rev-vdW-DF2 predicts that tetragonal Ga4NP3 (space group P-4m2, tetragonal) (+6.75% shear strain between [100] and [001]) has an average electron effective mass of 0.07 m₀.
DFT-PBE predicts that monoclinic AlLa3O6 (space group Cm, monoclinic) has an average electron effective mass of 0.70 m₀.
DFT-r2SCAN gives α-lithium metaborate an average electron effective mass of 0.63 m₀.
DFT-PBEsol predicts that zinc-blende CdTe (space group F-43m) (at 1 GPa) has an average electron effective mass of 0.06 m₀. As measured, CdTe (F-43m) at ambient pressure has an electron mass of 0.11 m_e (density-of-states).